{"compound": "a rearranged form of bare C54-TiSi2(001), after adsorbing 5.1 N per nm²", "system": "1.57 nm² cell", "method": "r2SCAN+rVV10", "remark": "a rebuilt layer, which a real surface needn't reach", "mean net atomic charge (Bader) before modification, surface Ti that gains 1 added N neighbors [e]": 1.25, "mean atoms-in-molecules (AIM) Bader charge after the modification for surface Ti having 1 added N in its coordination shell [e]": 1.33, "pre-modification mean length of intact back-bonds to Si and Ti at surface Ti sites that receive 1 added N [Å]": 2.675, "mean back-bond length after the modification step for surface titanium bearing 1 added N (intact bonds to silicon and titanium only) [Å]": 2.682}
{"compound": "B3 aluminum phosphide", "system": "Mn_i defect", "method": "r2SCAN with HSE06 band edges", "remark": "a lower state may be missing", "zero-phonon line for hole capture in charge state +1 [eV]": 1.40, "relaxation energy for hole capture in charge state +1 [eV]": 0.22, "average phonon energy for hole capture in charge state +1 [meV]": 44, "lower-bound Huang-Rhys factor for capture of a hole by the defect with charge +1": 5.0, "classical energy barrier for hole capture by multiphonon emission at charge +1 [eV]": 1.56, "free-to-bound emission linewidth at 300 K (hole capture in charge state +1) [eV]": 0.28}
{"compound": "hydroxyl-covered hexagonal La2O3(0001) bearing 10.0 OH groups per square nanometer", "system": "surface O atom (bonded to H and 2 La, and to Si of the adsorbate; donating an H bond to Cl; 0.3 Å above the adsorbate-free surface's top heavy atom; one of 2 alike) beside reacted SiH2Cl2 (split into SiH2 (on O) and 2 × Cl (on La)), coverage 0.83 per nm²", "method": "r2SCAN ΔSCF on r2SCAN+rVV10 geometries", "remark": "its lab check passed, but had no case like this; one of several forms of this termination; the surface is metastable, as it has a lower form; other products may be lower; a little less sure, as it converged slowly", "O 1s core-level binding energy (CLBE, from the surface's pre-adsorption vacuum level, aligned to one measured peak) [eV]": 536.55}
{"compound": "bare (001) surface of the monoclinic polymorph of HfO2", "system": "ordered monolayer of the thiol C6HF5S (R-SH → RS* + H*, R = pentafluorophenyl, H* on a surface anion), 3.79 molecules per nm², 2 per cell", "method": "optB88-vdW on rev-vdW-DF2 geometries", "remark": "this kind of calculation missed its lab check; such changes were mostly too negative; the surface may rebuild to a lower form", "work function change upon coating (vacuum level shift, no band bending) [eV]": 0.54}
{"compound": "adsorbate-free Cu (110) facet", "system": "Mo atom (in Cl4Mo; bonded to 4 Cl, and to 5 Cu of the surface) of the adsorbed product of the step MoCl5 → MoCl4* + Cl*, coverage 0.93 per nm²", "method": "PBEsol ΔSCF on r2SCAN+rVV10 geometries", "remark": "not checked against measurements; the product may have lower forms; about the mean of a spin-split line; less sure for a transition metal in a compound", "Mo 3d5/2 core-level shift vs. Mo bonded to 6 C in gaseous molybdenum hexacarbonyl (adsorbate-free surface work function added) [eV]": -2.18}
{"compound": "aqueous reaction Si(NH2)2(OH)-NHSiH3 + HF + CH3COOH (Si–N cleavage, silicon nitride cluster model)", "system": "3 further explicit waters, etchant at 1 mol/L, its parts already together, associative path", "method": "r2SCAN-D4/SMD//B3LYP-D4", "remark": "this method missed its lab check", "ΔG of adduct intermediate IM4 with respect to the separate reactants at 25 °C [kJ mol⁻¹]": -77.4, "Gibbs free energy change from the isolated reactants to the fifth transition state, which involves 2 hydrogen transfers, at 25 °C [kJ mol⁻¹]": -63.1, "free-energy difference at 25 °C (fifth intermediate, an adduct, minus separated reactants) [kJ mol⁻¹]": -94.2, "Gibbs energy of the sixth activated complex (Si-N cleavage) minus the summed Gibbs energies of the isolated reactants at 25 °C [kJ mol⁻¹]": -81.4, "G(product complex) − G(separated reactants) at 25 °C [kJ mol⁻¹]": -118.2}
{"compound": "Ti5Si3", "space_group": "P63/mcm", "system": "added Al atom, having taken the site of one Si, which it pushed off", "method": "DFT (r2SCAN)", "local magnetic moment on Al [Bohr magnetons]": 0, "defect relaxation volume [Å3]": 16.6, "nearest Al–Ti separation [Å]": 2.65, "nearest Al–Si separation [Å]": 2.92}
{"compound": "a-InGaZnO4 cooled at a rate of 3 × 10¹² K/s", "system": "O atom (bonded to 2 In and 2 Ga; 3.13 Å from the defect) at interstitial H (charge -1; as H on metal; nearest metals Ga at 1.8 Å, In at 1.9 Å, Ga at 2.6 Å, In at 2.8 Å and Zn at 3.5 Å)", "method": "HSE06 on r2SCAN geometries", "remark": "such values missed their lab check; a learned potential made the glass; usually not the lowest form at this charge; includes a lasting rearrangement of the glass", "nuclear quadrupole coupling constant C_Q of ¹⁷O [MHz]": -2.12}
{"compound": "Pd2Al3", "space_group": "P-3m1, No. 164", "system": "N at a vacancy of Pd near Pd on Al's site, replacing one 1a Al atom", "method": "LAK + defect scattering theory", "remark": "not checked against measurements; probably only metastable against splitting into two defects", "Δρ_0,avg/c in the dilute limit [μΩ cm per at.%]": 42.7}
{"compound": "Ni(CH3CH(CH3)NCHCHNC(CH3)CH3) adsorbed on Ni/Si-terminated NiSi(010) (axes b < a < c)", "method": "rev-vdW-DF2", "remark": "this method missed its lab check", "energy of formation from Ni(s), CH4(g), NH3(g) and H2(g) [eV]": 4.97}
{"compound": "interstitial C at the coincidence interface of Al3Sc(111) with N-terminated WC-type TaN(0001)", "system": "one solute atom per 0.87 nm², matched at 1:4 surface cells, rotated by 0°, TaN strained by -1.6% and -1.6%", "method": "DFT (r2SCAN)", "remark": "this method missed its lab check; an idealized interface, with no sites tried inside the TaN; the conductor would break within itself first; the fracture surfaces are metastable", "ΔW_sep per solute atom (Rice-Wang), solute on the TaN fracture surface, negative for embrittlement [eV]": 0.03, "segregation-induced change in W_sep per unit area (solute staying on the TaN fracture surface) [J/m^2]": 0.01}
{"compound": "Y+W co-substituted Hf0.5Zr0.5O2 with the tetragonal P42/nmc structure (cation-site fractions: 6.25% Y, 3.12% W)", "system": "stress-free, one quasi-random Zr15Hf14Y2WO64 cell", "method": "r2SCAN+rVV10", "remark": "not checked against measurements", "pseudocubic short-axis length [Å]": 5.080, "b_pc (a_pc ≤ b_pc ≤ c_pc) [Å]": 5.098, "longest edge of the pseudocubic cell [Å]": 5.185}
{"compound": "oxygen vacancy in amorphous In–Sn–O (In:Sn = 1:1)", "system": "12 sampled sites that can trap electrons, Fermi level at the conduction band minimum", "method": "HISS", "remark": "a learned potential made the glass; not checked against measurements", "sites stable in the +2 charge state, as a share of all sites [%]": 50, "sites stable in the 0 charge state, as a share of all sites [%]": 50}
{"compound": "NH2-terminated α-cristobalite SiO2(101) at 4.9 NH2 nm⁻²", "system": "etch step (*O)SiF3 + HF(g) + NH3(g) → *OH + NH3(g) + SiF4(g) (HF breaking the last Si-O back bond, with NH3 as the proton's relay; once the site has reacted with 2 HF), 1.63 nm² cell", "method": "rev-vdW-DF2//r2SCAN+rVV10", "remark": "r2SCAN+rVV10 missed its lab check on barriers; a better way to the gas may need less; the surface is metastable, as it has a lower form", "overall energy barrier (largest increase from any state to a subsequent one, including desorption) [eV]": 1.70}
{"compound": "ZrSiO4", "space_group": "I41/amd", "system": "F on O's site, net spin 1 μB at charge 0 and 0 μB at charge -1, in a metastable form at charge 0", "method": "DFT (r2SCAN)", "remark": "one charge is never the lowest (negative U); such energies were too low in their lab check", "vertical photoionization energy for electron emission from charge state -1 [eV]": 3.05, "classical (Franck-Condon) emission energy for radiative hole capture at charge -1 [eV]": 2.19}
{"compound": "MnCl2(10-14)", "system": "reaction Mn* + 2 Cl* + H2(g) → Mn vacancy + MnHCl(g) + HCl(g) at a top Mn atom (originally bonded to 5 Cl), 1.58 nm² cell", "method": "rev-vdW-DF2//r2SCAN+rVV10", "remark": "r2SCAN+rVV10 missed its lab check on which materials etch", "energy change of the overall reaction per etched atom [eV]": 4.03}
{"compound": "amorphous gallium zinc oxide with an atomic Ga:Zn ratio of 5:1", "system": "O atom (bonded to 3 Ga and 1 Zn at 1.88 to 2.39 Å), defect-free, quenched sample 5", "method": "LAK on r2SCAN geometries", "remark": "such values missed their lab check; a learned potential made the glass", "nuclear quadrupole coupling constant C_Q of ¹⁷O [MHz]": 2.86}
{"compound": "hafnon (hafnium silicate)", "system": "Ta_Si defect", "method": "G0W0 from r2SCAN + r2SCAN relaxation energies", "remark": "spin-orbit coupling matters here, and is left out; less sure for a partly filled d or f shell; an unsure finite-size correction; the host's gap may be too narrow; not converged with the cell's size; not checked against measurements", "(-2/-4) transition level above the valence band [eV]": 6.88}
{"compound": "the aqueous oxidation of the Ge-H bond of GeH3-H by peracetic acid with HF", "system": "3 further explicit waters, etchant at 1 mol/L, its parts already together, one-step oxidation", "method": "r2SCAN-D4/SMD//B3LYP-D4", "remark": "this method missed its lab check", "Gibbs free energy of the reactant complex relative to the separated reactants at 25 °C [kJ mol⁻¹]": 22.6, "transition-state Gibbs free energy relative to separated reactants, Ge-O and H-O formation, Ge-H and O-O cleavage and H transfer at 25 °C [kJ mol⁻¹]": 70.3, "G(product complex) − G(separated reactants) at 25 °C [kJ mol⁻¹]": -347.5}
{"compound": "amorphous multicomponent oxide with In, Ga and Zn cations in a mole ratio of 1:3:6", "system": "O atom (bonded to 1 In, 1 Ga and 1 Zn; 2.65 Å from the defect) at interstitial H (charge +1; as a hydroxyl; nearest metals Ga at 2.5 Å, Zn at 2.6 Å, In at 3.0 Å, Zn at 3.0 Å and Zn at 3.1 Å)", "method": "DFT (r2SCAN)", "remark": "not checked against measurements; a learned potential made the glass; without the cell's charged background, about 0.2 eV higher per unit of positive charge; with the core hole its sign may differ", "ΔE_B(O 1s, initial state) with respect to the pristine-film O average [eV]": -0.29, "defect-induced initial-state shift in the O 1s binding energy of the same atom [eV]": 0.15}
{"compound": "AlI3 adsorbate on Al/Ni-terminated NiAl(110) with a preadsorbed iPr-amd density of 1.2 nm⁻²", "system": "1.64 nm² cell, iPr-amd: N,N'-diisopropylacetamidinate", "method": "rev-vdW-DF2", "remark": "a bond is so stretched that an adsorbate may be little more than its pieces; an adsorbed state may be short-lived; it may split as it lands", "nearest-neighbour Al_ads–Ni_surf distance [Å]": 2.34, "shortest Al_ads–Al_surf distance [Å]": 2.92, "nearest-neighbour I_ads–Ni_surf distance [Å]": 2.62, "nearest-neighbour I_ads–Al_surf distance [Å]": 2.97, "d(Al–I) in the adsorbate [Å]": 2.61}
{"compound": "orthorhombic (Pca2_1) Hf0.5Zr0.5O2(001) ferroelectric capacitor with Ti-terminated TiN(111) electrodes at zero bias", "system": "8 cation planes thick, ordered alloy, rock-salt TiN strained to fit the film, abrupt single-domain model, polarization counted from cubic fluorite, with 1 O added for each outermost cation at its top interface", "method": "PBEsol on r2SCAN+rVV10 geometries", "remark": "not checked against measurements; a band edge is near the Fermi level in r2SCAN+rVV10, so carriers may spill into the film; electrons in the film probably pin an interface's barrier; such voltages were far off in lab checks, mostly with the wrong sign", "built-in potential difference at zero D field (electron SBH, top minus bottom) [V]": 0.35}
{"compound": "beta-gallium oxide", "system": "In_Ga-v_Ga complex, charge -1, spin 1, on the Ga site with 4 O at a mean 1.84 Å and the Ga site with 6 O at a mean 2.00 Å, about Cs symmetry, nucleus: Ga with 6 O at 1.97 to 2.00 Å, part of the defect, 3.78 Å from the atom with the most spin", "method": "DD-PBE0 on HSE06 geometries", "remark": "the isotropic part lacks core polarization", "⁶⁹Ga isotropic hyperfine coupling [MHz]": -1.63, "axial hyperfine coupling constant b of ⁶⁹Ga (with A∥ = a + 2b) [MHz]": 0.38}
{"compound": "hexagonal boron nitride", "system": "Be_B defect, net spin 1 μB at charge 0 and 0 μB at charge -1", "method": "r2SCAN + one-dimensional multiphonon theory with HSE06 coupling", "remark": "from an extrapolated curve; near or past the s-wave limit, so it only shows fast capture; such values missed their lab check badly, and real capture can be far faster", "σ_p(T = 300 K) for direct multiphonon capture of a hole at a defect of charge -1 [cm²]": 2.9e-12}